Calculated properties

| Formula | System | Functional | Partial charge on Ce from IAO population analysis [e] | Intrinsic atomic orbital charge on the L-glutamate ligand [e] | Mean IAO fragment charge per aquo ligand [e] | Most positive H atomic charge (IAO) [e] | net spin population (α − β) on Ce |
|---|---|---|---|---|---|---|---|
| monocation [Ce(C5H7NO4)(H2O)5]⁺ in water solution | square antiprismatic, doublet, ligand bound by 1 amine N and 2 carboxyl O; ligand, in any protonation state: L-glutamate | ωB97M-V/SMD//B3LYP-D4 with no outer waters | 1.44 | -1.17 | 0.15 | 0.429 | 1.01 |